Simulation summary

tetragonal BeHg3S4 (beryllium mercury sulfide) in I-42m, #121, (1 0 0) face, 8.4 Å film
functional: HSE
electron affinity: 5.06 eV